Formula & Symmetry & Case & Method & Remark & Result \\
\hline
a-InGaZnO4 model prepared by cooling at 3 K/ps & - & In atom (bonded to 4 O and 1 H; to 5 O without the defect; 2.13 Å from the defect) at an O vacancy holding two H (charge 0; as two H on metals; the missing O was bonded to 3 In and 1 Zn; nearest metals Zn at 1.9 Å, In at 2.2 Å, In at 2.2 Å, In at 2.3 Å and Ga at 3.1 Å) & DFT (r2SCAN) & not checked against measurements; a learned potential made the glass; with the core hole its sign may differ & initial-state In 1s core-level binding energy shift relative to the In average in the defect-free film 0.38 eV; In 1s BE shift (initial state only, same atom, defective minus pristine) 0.40 eV \\
outward diffusion of O at the Si-terminated C54-TiSi2(111) surface & - & axes a < b < c, the most weakly bound atom of an adsorbed layer of 10.3 O atoms/nm² (7 per cell), with the others left on the surface, from its most stable site up to 2.15 Å deep to that on the surface & RPBE on rescaled rev-vdW-DF2 geometries & not checked against measurements; the clean surface is partly reconstructed; metastable, as a structure with another adatom moved lies lower & overall activation barrier Ea (not ZPE-corrected) 2.16 eV \\
As2Se3 & C2/m & N on Se's site, on the 4i site with 3 As neighbours at a mean 2.59 Å & DD-RSH-CAM & this charge state isn't settled & N–Se nearest-neighbour bond length for charge +2 1.77 Å; off-center displacement of N (charge state +2) 3.22 Å; N–As nearest-neighbour bond length for charge -1 1.88 Å; off-center displacement of N (charge state -1) 0.83 Å \\
amorphous HfO2 with 6.7 OH per nm² & - & reaction Hf(NMe2)4 → HfC8H24N4(H)* (in which the surface's O-H bond parts, with what it took from the surface in brackets; Hf(NMe2)4 = tetrakis(dimethylamido)hafnium) at a full inhibitor layer of butanethiol (bound by BuSH + OH* → C4H9S* + H2O; 3.3 per nm²), 1.19 nm² cell & r²SCAN+rVV10 & not checked against measurements; one patch of a glass that a learned potential made & reaction energy to the adsorbed products, relative to the separated reactants -1.75 eV \\
SiH2(CH3)2(a) → SiH2CH3(a) + CH3(a) on the iridium (111) surface & - & - & rev-vdW-DF2 & this method missed its lab check; it probably has a faster way to split; no saddle was found on the path; a reactant or product has no intact minimum; further bonds break past the saddle & maximum energy along the proposed reaction path, relative to the gas-phase reactant -0.31 eV \\
[Fe(C6H5O)(H2O)5]2+ cation in aqueous media & - & octahedral, sextet, ligand bound by 1 phenolic O; ligand, in any protonation state: phenolate & B3LYP-D4/C-PCM with no outer waters & a ligand is largely a radical, so the oxidation state is only formal & bond length from Fe to the ligand's phenolic O 1.876 Å; shortest Fe–O(water) distance 2.123 Å; longest Fe–O(H2O) bond 2.131 Å \\
the gas-phase dissociation Zr(NCO)(OMe)3⁺ → Zr(NCO)(OMe)2 + OCH3⁺ (rearranged) & - & - & ωB97M-V//ωB97X-D3(BJ) & not checked against measurements & dissociation energy at 0 K 2.62 eV \\
N_O in amorphous In-Ga-Zn-O (In:Ga:Zn = 1:2:1) & - & O site, original bond lengths 1.99 Å (Zn), 2.16 Å (In), 2.18 Å (Ga), 2.23 Å (In) & DFT (r2SCAN) & a learned potential made the glass; not checked against measurements, and a related check on crystals missed; the RPA puts such levels lower in energy; one site in one model & (−/+) transition level below the conduction band 1.06 eV \\
AlB2-type yttrium diboride & #191 & crystal structure from r2SCAN & PBEsol + Boltzmann transport with a constant mean free path & the same calculation in r2SCAN missed its lab check; the mean Hall coefficient's sign depends on the scattering that is assumed & normal Hall coefficient at 295 K (low field along a, negative for n-type conduction) 0.761 ×10⁻¹⁰ m³/C; low-field ordinary Hall coefficient RH at 295 K for B ∥ c -0.424 ×10⁻¹⁰ m³/C; 295 K ordinary Hall coeff. (low field, avg. over directions, − for electrons, + for holes) 0.366 ×10⁻¹⁰ m³/C \\
GaN(10-10), with one F on each top Ga and one H on each top N & - & surface Ga atom (bonded to 4 N; 2.5 Å below the surface's top heavy atom; one of 6 alike) & r²SCAN ΔSCF on r²SCAN+rVV10 geometries & its lab check passed, but had no case like this & binding energy offset of the gallium 2p3/2 photoemission peak from the substrate's own peak 0.30 eV; initial-state component of the Ga 2p3/2 binding energy shift with respect to the substrate line 0.07 eV; Ga 2p3/2 XPS shift due to final-state effects, measured from the substrate's own peak 0.23 eV \\
gaseous InMe3(PMe3) & - & name: trimethyl(trimethylphosphine)indium & B2GP-PLYP-D3(BJ)//ωB97X-D3(BJ) & not checked against measurements; the ion is at best metastable; a dipole-bound anion wouldn't show in this basis & electron affinity (adiabatic, anion in loosely held pieces) -0.38 eV \\
monoclinic (P21/c) Hf0.5Zr0.5O2 with Co on 3.12% of the cation sites and compensating vacancies on 1.56% of the O sites & - & stress-free, one quasi-random Zr16Hf15CoO63 cell & DFT-LDA & not checked against measurements & short lattice constant of the pseudocubic cell 5.072 Å; middle pseudocubic lattice parameter 5.147 Å; long-axis lattice parameter of the pseudocubic cell 5.233 Å \\
silicon & - & Ga at a substitutional site complexed with Al at a substitutional site (Ga_Si–Al_Si), charge -1, spin 1/2, about C3v symmetry, nucleus: Al with 3 Si at 2.41 Å and 1 Ga at 2.60 Å, part of the defect, 2.6 Å from the atom with the most spin & hybrid DFT (HSE06) & - & aluminum-27 nuclear quadrupole coupling eQV_zz/h 12.0 MHz; quadrupole asymmetry parameter 0.00; integrated spin magnetization in the atom's Voronoi volume 0.255 electrons; integrated s spin density inside the atomic PAW sphere 0.007 electrons; p-orbital spin population in the atom's PAW sphere 0.079 electrons; integrated d spin density inside the atomic PAW sphere 0.005 electrons \\
clean (100) facet of the cubic polymorph of TaN (distorted structure) & - & I atom (in H2ISi; bonded to Si, and to Ta of the surface) of reacted SiH2I2 (split into H2ISi (on Ta) and I (on Ta)), surface concentration Γ = 0.65 nm⁻² & RPBE ΔSCF on r²SCAN+rVV10 geometries & its lab check passed, but had no case like this; the thin slab distorts; the surface is metastable, as it has a lower form; the slab is probably too thin, so it may be 0.4 eV off; other products may be lower & I 3d5/2 core-electron binding energy (CEBE) from EF on a scale anchored to one measured line 620.38 eV \\
Si40O40N18C10H14 model of amorphous SiOCN with 11 at.% hydrogen & - & one HF molecule, at one supercell's bottleneck, with a closest H–O contact of 2.33 Å and its centre 2.55 Å from the nearest atom of the empty host & PBE0-D3(BJ) on r²SCAN+rVV10 geometries & not checked against measurements; the glass is a bond-switching model; for the intact gas, which may also react with the glass & permeation energy barrier ΔE_perm (top of the easiest pathway through the glass, with the free gas as zero) -0.32 eV; migration barrier from the lowest-energy site to the highest saddle point on the most favorable path through the glass 0.36 eV \\
dissociative electron capture by gaseous FeOF to give FeF⁻ and atomic oxygen & - & - & CCSD(T)//ωB97X-D3(BJ) & not checked against measurements; some of this molecule's thresholds have a large triples correction; a ground state's spin is unsure & thermodynamic energy threshold E_thr at 0 K 3.19 eV \\
the gas-phase dissociation BMe3(AsH3) → BMe3 + AsH3 & - & - & B2GP-PLYP-D3(BJ)//ωB97X-D3(BJ) & not checked against measurements & energy required to break the bond at T = 0 K 0.06 eV \\
the gas-phase ion-pair formation e⁻ + Sb(SiMe3) → Sb⁻ + SiMe3⁺ + e⁻ & - & - & PBE0-D3(BJ)//ωB97X-D3(BJ) & not checked against measurements & thermodynamic energy threshold E_thr at 0 K 7.52 eV \\
amorphous gallium zinc oxide (Ga:Zn = 2:1 in atomic ratio) with interstitial oxygen & - & at a site where it rests at charge 0 as a peroxide ion, with O bonded to Ga at 1.94 Å, Ga at 1.96 Å, and O bonded to Ga at 1.89 Å, Zn at 2.33 Å, Fermi level at the conduction band minimum, against ½O2 & DD-PBE0 & a learned potential made the glass; not checked against measurements, and a related check on crystals missed; one site in one model & E_f (q = 0) 0.94 eV; E_f (q = -2) -3.60 eV \\
4H-SiC (P63mc) with In on 6.25% of the Si sites (3.0×10²¹ cm⁻³) & - & periodic array of neutral dopants, site beside 4 C (hexagonal), at the undoped r2SCAN lattice, site symmetry 3m, no spin-orbit coupling & LAK on r²SCAN geometries & not checked against measurements; another form is close in energy, and other methods may prefer it; its carriers are neither clearly free nor bound; the valence band edge is ill-defined & calculated VBM-referenced mean energy of the in-gap impurity band (IB) for minority spin 0.43 eV; calculated minority-spin in-gap impurity band minimum (energy above the VBM) -0.18 eV; calculated energy above Ev of the top of the minority-spin impurity band in the band gap 0.85 eV; electron filling of the in-gap impurity band (minority spin) 37 %; weight of the minority-spin in-gap impurity states on the In site 22 %; contribution of the atoms neighboring In to the minority-spin in-gap impurity band 54 % \\
BN & F-43m & interstitial Li at the intrinsic stacking fault on (111), charge +1 & DFT (r2SCAN) & - & Bader charge on Li at the most stable fault site 0.83 e; d_min(Li–X) at the minimum-energy site in the fault, X = any neighbouring atom 1.712 Å; Q_Bader(Li), far from the fault 0.81 e; shortest interatomic distance to Li at a site far from the fault 1.617 Å \\
pristine molybdenum (110) substrate & - & C atom (bonded to 3 H and C; one of 3 alike) of intact adsorbed GaEt3, surface concentration Γ = 0.89 nm⁻² & PBEsol ΔSCF on r²SCAN+rVV10 geometries & not checked against measurements; at best metastable, as a reacted form is lower & C 1s CLS (reference: C bonded to 3 H and C in gas-phase Et3Ga, work function φ of the adsorbate-free surface added) -1.04 eV \\
Si dangling bond with two Ge back bonds and one Si back bond near the interface between a HfO2/SiO2 stack and Si0.75Ge0.25(001) strained to the Si lattice constant & - & 0.6 Å into the Si0.75Ge0.25 from interface 4, the lower (001) face of Si0.75Ge0.25 against SiO2, total charge 0, reaction: Si-H + NH3 → Si-NH2 + H2 & DFT (r2SCAN) & one path at one site in one model; the bonds that change differ from those named; an end point may not be fully relaxed; more than one step, with one saddle converged; not checked against measurements & transition-state energy relative to the isolated neutral passivated site and gas-phase NH3 1.63 eV \\
β-Si3N4(0001) with 6.0 surface NH2 and 6.0 surface NH species per square nanometre & - & reaction Ru(dmbd)(CO)3 → Ru(dmbd)(CO)2* + CO (neutral ligand's displacement; dmbd = 2,3-dimethylbutadiene), surface supercell of 1.50 nm² & ωB97M-V//r²SCAN+rVV10 & not checked against measurements & activation energy from the adsorbed state 1.73 eV; ΔE‡ measured from the infinitely separated reactants 1.12 eV; backward barrier from an intermediate 1.07 eV; overall barrier height, largest energy difference between any state and a later, higher one, counting desorption 1.73 eV \\